| Crystal | Space group | Functional | Density of states within about 0.2 eV of the Fermi level [states/eV per atom] |
|---|---|---|---|
| In2TeSeH2 | P-6m2 | DFT (r2SCAN) | 0.340 |